First-principles data

formula, space group, case, method, remark, vt (polycrystal) [km/s], Debye temperature (elastic) [K], experiment
aluminium, Fm-3m, -, PBEsol, -, 3.355, 443.1, "transverse speed of sound 3080 m/s (mean value), Debye temperature 428 K (low-temperature value)"
elemental silicon-XII, -, -, MACE-MPA-0 (machine-learned potential), doubtful: this method may have relaxed the cell to another structure than the given one, 4.441, 552.9, Si (Fd-3m): transverse speed of sound 5420 m/s (average value); Si (phase not stated): Debye temperature 645 K (low-temperature value)
TiMoN2, P-3m1, "P-3m1 chemical order, 62% hetero-pairs", MACE-MPA-0 (machine-learned potential), -, 4.585, 711.3, -
TaNbN2, Imm2, -, PBEsol, -, 4.700, 702.3, -